First-principles data

With LDA, we obtain for Ti₄MoIr₃ in I4/mmm (remark: doubtful: it includes the strain energy of another functional's geometry) an E_f of -0.82 eV/atom.